{"formula": "iridium platinum oxide (IrPtO4)", "sg": "P-421m, no. 113", "case": "(100) surface, 6.9 Å thick film", "xc": "GGA-PBE", "surface energy [J/m2]": 1.41}
{"formula": "tantalum pentoxide (Ta2O5)", "sg": "Cmmm, no. 65", "case": "(110) surface, 3.7 Å thick film", "xc": "MACE-MPA-0 (machine-learned potential)", "surface energy [J/m2]": 0.56}
{"formula": "(100)-oriented intermetallic MoPtNi surface", "sg": "Imm2, no. 44", "case": "5.4 Å thick film", "xc": "PET-OMat-S (machine-learned potential)", "surface energy [J/m2]": 2.33}
{"formula": "magnesium cadmium sulfide (MgCdS2)", "sg": "P3m1, no. 156", "case": "(11-20) surface, 12.2 Å thick film", "xc": "r²SCAN", "surface energy [J/m2]": 0.53}
{"formula": "Heusler Ni2MnSn", "sg": "Fm-3m", "case": "(110) surface, 8.6 Å film", "xc": "LDA", "remark": "doubtful: it includes the strain energy of another functional's geometry", "surface energy [J/m2]": 1.86}
{"formula": "(110)-oriented Ni2GeSi surface", "sg": "Pmm2, no. 25", "case": "4.6 Å thick film", "xc": "GGA-PBE", "surface energy [J/m2]": 0.82}
{"formula": "LaRhGe3", "sg": "I4mm", "case": "(100) surface, 8.8 Å film", "xc": "GGA-PBEsol", "surface energy [J/m2]": 1.14}
{"formula": "(001)-oriented Ti3CN2 surface", "sg": "I4/mmm, no. 139", "case": "6.4 Å thick film", "xc": "LDA", "remark": "doubtful: it includes the strain energy of another functional's geometry", "surface energy [J/m2]": 1.61}
{"formula": "ZrGeO4", "sg": "Cmmm", "case": "(010) surface, 6.7 Å film", "xc": "GGA-PBEsol", "surface energy [J/m2]": 0.90}
{"formula": "(101)-oriented intermetallic PdPb2 surface", "sg": "I4/mcm, no. 140", "case": "11.1 Å thick film", "xc": "LDA", "surface energy [J/m2]": 0.78}
{"formula": "hafnium platinum silicide (HfPtSi)", "sg": "F-43m, no. 216", "case": "(110) surface, 6.5 Å thick film", "xc": "GGA-PBE", "surface energy [J/m2]": 2.06}
{"formula": "(001)-oriented r-TiAl2 surface", "case": "18.1 Å thick film", "xc": "GGA-PBEsol", "surface energy [J/m2]": 1.75}
{"formula": "bismuth oxyselenide (Bi2O2Se)", "sg": "I4/mmm, no. 139", "case": "(100) surface, 3.9 Å thick film", "xc": "PET-MAD-S 1.6 (machine-learned potential)", "surface energy [J/m2]": 0.43}
{"formula": "indium gallium aluminum antimonide (InGaAlSb3)", "sg": "Imm2, no. 44", "case": "(010) surface, 4.4 Å thick film", "xc": "PBE+D3(BJ)", "remark": "doubtful: it includes the strain energy of another functional's geometry", "surface energy [J/m2]": 0.55}
{"formula": "sodium tin phosphide (NaSnP)", "sg": "P63mc, no. 186", "case": "(11-20) surface, 7.9 Å thick film", "xc": "r²SCAN", "surface energy [J/m2]": 0.62}
{"formula": "zinc monoarsenide (ZnAs)", "sg": "Pbca, no. 61", "case": "(001) surface, 11.5 Å thick film", "xc": "GGA-PBE", "surface energy [J/m2]": 0.40}